Computed values

With r²SCAN+rVV10, we obtain for a free-standing (111) film of 5 cation layers cut from monoclinic (P21/c) Hf0.5Zr0.5O2 (Hf and Zr in alternate planes, with 1 HF taken up on each face per 49 Å² cell) (remark: not checked against measurements) a mean bond length of F bound to 1 cation (at the surface) of 1.98 Å, a mean Bader charge of F bound to 1 cation (at the surface) of -0.74 e, a mean bond length of O bound to 2 cations (at the surface) of 2.01 Å, a mean Bader charge of O bound to 2 cations (at the surface) of -1.27 e, a mean bond length of O bound to 3 cations (at the surface) of 2.14 Å and a mean Bader charge of O bound to 3 cations (at the surface) of -1.32 e.